First-principles data

Calculations on the reaction Ru(EtCp)2 → Ru(EtCp)* + EtCp* (Ru(EtCp)2 = bis(ethylcyclopentadienyl)ruthenium) at a full inhibitor layer of pyridine (bound by pyridine → C5H4N* + ½ H2; 4.7 per nm²) on bare W(110) (1.48 nm² cell, gas at 10 Pa) with transition-state theory on r²SCAN+rVV10 (remark: not checked against measurements; from a constrained structure, not a true saddle; the inhibitors move aside, over an unknown barrier; with estimated vibrations) yield a log10(A / s⁻¹) for the reaction from the adsorbed state at 250 °C of 12.6 and a common logarithm of the forward reaction rate coefficient (per second, from the adsorbed state) at 250 °C of -67.1. With transition-state theory on r²SCAN+rVV10, we obtain for the reaction MoO2Cl2 → MoO2Cl2* (between the inhibitors) at a full inhibitor layer of (dimethylamino)trimethylsilane (bound by SiMe3(NMe2) → SiC5H14N* + ½ H2; 1.9 per nm²) on Ru(0001) (clean surface) (in-plane cell area 1.57 nm², pressure of the gas 10 Pa) (remark: not checked against measurements; a lower path may exist; from a constrained structure, not a true saddle; the inhibitors move aside, over an unknown barrier; the top may be a constrained point on the way into the layer; with estimated vibrations) a log10(A / s⁻¹) for the reaction from the adsorbed state at 400 °C of 13.1 and a common logarithm of the forward reaction rate coefficient (per second, from the adsorbed state) at 400 °C of 8.3. Calculations on the reaction O-H* + MoOCl4 → O-MoOCl3* + HCl at a full inhibitor layer of butylphosphonic acid (bound by BuPO3H2 + OH* → PC4H10O3* + H2O; 3.4 per nm²), less one molecule per cell, on amorphous SiO2 with 4.1 OH per 100 Å² of surface (in-plane cell area 1.45 nm², pressure of the gas 10 Pa) with transition-state theory on r²SCAN+rVV10 (remark: not checked against measurements; one patch of a glass that a learned potential made; the slab has a lower form; with estimated vibrations) yield a log10(A / s⁻¹) for the reaction from the adsorbed state at 400 °C of 13.2 and a common logarithm of the forward reaction rate coefficient (per second, from the adsorbed state) at 400 °C of -2.6. Calculations on the reaction O-H* + HfCl4 → O-HfCl3* + HCl at a full inhibitor layer of aniline (bound by aniline + OH* → C6H6N* + H2O; 4.2 per nm²) on Cu2O(100) with 5.6 bridging OH per nm² (a model of copper's native oxide) (1.43 nm² cell, gas at 10 Pa) with transition-state theory on r²SCAN+rVV10 (remark: not checked against measurements; with estimated vibrations) yield a log10(A / s⁻¹) for the reaction from the adsorbed state at 250 °C of 12.5 and a common logarithm of the forward reaction rate coefficient (per second, from the adsorbed state) at 250 °C of -4.3. Calculations on the reaction Ta(NMe2)5 → Ta(NMe2)4* + NMe2* (Ta(NMe2)5 = pentakis(dimethylamido)tantalum) at a full inhibitor layer of acetic acid (bound by AcOH → C2H3O2* + ½ H2; 6.7 per nm²) on Cu(111) (clean surface) (in-plane cell area 1.48 nm², pressure of the gas 10 Pa) with transition-state theory on r²SCAN+rVV10 (remark: not checked against measurements; a surface atom is drawn up, over an unknown barrier; from a constrained structure, not a true saddle; the inhibitors move aside, over an unknown barrier; with estimated vibrations) yield a log10(A / s⁻¹) for the reaction from the adsorbed state at 250 °C of 14.1 and a common logarithm of the forward reaction rate coefficient (per second, from the adsorbed state) at 250 °C of -11.1. With transition-state theory on r²SCAN+rVV10, we obtain for the reaction Mo(NtBu)2(NMe2)2 → Mo(NtBu)(NMe2)2* + NtBu* (Mo(NtBu)2(NMe2)2 = bis(tert-butylimido)bis(dimethylamido)molybdenum) at a full inhibitor layer of butanal (bound by butanal → C4H7O* + ½ H2; 5.9 per nm²), less one molecule per cell, on Mo(110) (clean surface) (in-plane cell area 1.54 nm², pressure of the gas 10 Pa) (remark: not checked against measurements; a structure isn't fully relaxed; a surface atom is drawn up, over an unknown barrier; from a constrained structure, not a true saddle; its electronic state is in doubt; with estimated vibrations) a log10(A / s⁻¹) for the reaction from the adsorbed state at 250 °C of 9.5 and a common logarithm of the forward reaction rate coefficient (per second, from the adsorbed state) at 250 °C of -52.7. With transition-state theory on r²SCAN+rVV10, we obtain for the reaction N-H* + HfCl4 → N-HfCl3* + HCl at a full inhibitor layer of trichloro(propyl)silane (bound by Si(nPr)Cl3 + H* → SiC3H7Cl2* + HCl; 2.6 per nm²), less one molecule per cell, on amorphous Si3N4 film surface with NH2 and NH site densities of 4.3 and 4.3 nm⁻², respectively (in-plane cell area 1.16 nm², pressure of the gas 10 Pa) (remark: not checked against measurements; an unconfirmed saddle; its edge-sharing tetrahedra may be unusually reactive; one patch of a glass that a learned potential made; the slab has a lower form; with estimated vibrations) a log10(A / s⁻¹) for the reaction from the adsorbed state at 250 °C of 13.1 and a common logarithm of the forward reaction rate coefficient (per second, from the adsorbed state) at 250 °C of -1.9. With transition-state theory on r²SCAN+rVV10, we obtain for the reaction MoCl5 → MoCl4* + Cl* at a full inhibitor layer of (dimethylamino)trimethylsilane (bound by SiMe3(NMe2) + H* → SiC3H9* + C2H7N; 3.4 per nm²) on amorphous TiO2 with 4.1 OH per 100 Å² of surface (in-plane cell area 1.46 nm², pressure of the gas 10 Pa) (remark: not checked against measurements; from a constrained structure, not a true saddle; one patch of a glass that a learned potential made; the top may be a constrained point on the way into the layer; with estimated vibrations) a log10(A / s⁻¹) for the reaction from the adsorbed state at 400 °C of 11.5 and a common logarithm of the forward reaction rate coefficient (per second, from the adsorbed state) at 400 °C of 7.2. With transition-state theory on r²SCAN+rVV10, we obtain for the reaction Ru(dmpd)2 → Ru(dmpd)* + dmpd* (with further changes of bonds; Ru(dmpd)2 = bis(2,4-dimethylpentadienyl)ruthenium) on bare C54-TiSi2(001) (1.57 nm² cell, gas at 10 Pa) (remark: this method missed its lab check on sticking probabilities; a higher saddle may lie on the way; crowded by its periodic images; includes a rearrangement of the surface; other bonds change too; the adsorbed molecule has a nearly broken bond; the saddle may be that of another motion; the slab has a lower form; with estimated vibrations) a log10(A / s⁻¹) for the reaction from the adsorbed state at 250 °C of 11.6 and a common logarithm of the forward reaction rate coefficient (per second, from the adsorbed state) at 250 °C of -4.8. Calculations on the reaction MoO2Cl2 → MoOCl2(H)* + O* (in which the surface's Si-Si bond parts, with what it took from the surface in brackets) on Si(100)-(2×1), with one OH and one H on each dimer, and every OH on the same side of the row (1.18 nm² cell, gas at 10 Pa) with transition-state theory on r²SCAN+rVV10 (remark: this method missed its lab check on sticking probabilities; with estimated vibrations) yield a log10(A / s⁻¹) for the reaction from the adsorbed state at 250 °C of 12.9 and a common logarithm of the forward reaction rate coefficient (per second, from the adsorbed state) at 250 °C of 2.0. Calculations on the reaction Ru(chd)(CO)3 → C9H7O3Ru* + H* (by C-H scission, with the H going to the surface's N; Ru(chd)(CO)3 = tricarbonyl(1,3-cyclohexadiene)ruthenium) on bare TiN(100) (1.16 nm² cell, gas at 10 Pa) with transition-state theory on r²SCAN+rVV10 (remark: this method missed its lab check on sticking probabilities; with estimated vibrations) yield a log10(A / s⁻¹) for the reaction from the adsorbed state at 250 °C of 13.6 and a common logarithm of the forward reaction rate coefficient (per second, from the adsorbed state) at 250 °C of 1.7. Calculations on the reaction O-H* + Hf(MeCp)2Me2 → O-Hf(MeCp)Me2* + MeCpH (Hf(MeCp)2Me2 = dimethylbis(methylcyclopentadienyl)hafnium) at a full inhibitor layer of aniline (bound by aniline + OH* → C6H6N* + H2O; 4.2 per nm²) on amorphous HfO2 with 6.7 OH per 100 Å² of surface (in-plane cell area 1.19 nm², pressure of the gas 10 Pa) with transition-state theory on r²SCAN+rVV10 (remark: not checked against measurements; crowded by its periodic images; from a constrained structure, not a true saddle; one patch of a glass that a learned potential made; with estimated vibrations) yield a log10(A / s⁻¹) for the reaction from the adsorbed state at 250 °C of 11.9 and a common logarithm of the forward reaction rate coefficient (per second, from the adsorbed state) at 250 °C of -50.9.